DFT results

Q: What does PBEsol give for InCoO3 [P4mm] (at 6 GPa)?
A: The volume is 10.3 Å³/atom.

Q: What does LDA give for AgCu2Sn [Pm]?
A: The lattice constant a is 4.793 Å, the lattice constant b is 4.323 Å, the lattice constant c is 5.732 Å, the density is 9.893 g/cm³, the mean distance to the nearest neighbour is 2.629 Å and the β of the conventional cell is 91.19 °.

Task: estimate the PBEsol result for Cu4ICl3 [P-43m] (-2% biaxial strain in the (111) plane).
Answer: computed band gap 0.60 eV

Task: estimate the PBEsol result for BaSb₂ [P2₁/m, no. 11].
Answer: volume 33.8 Å³/atom